First-principles data

TASK predicts that an O vacancy plus H close to the interface between amorphous SiO2 and β-phase Ga2O3(-201) (at a depth of 1.0 Å inside the β-Ga2O3, measured from interface 1) (remark: one site in one model; a metastable level in HSE06; the passivant doesn't stay bonded at the defect; the defect moves or rebonds away from this site; a nearby site is lower; a lower state of another sort isn't counted; includes a wider rearrangement of the stack; its depth differs with its charge; the same calculation in HSE06 missed its lab check) has a transition level above valence band of β-Ga2O3 (+3/+2) of 1.91 eV.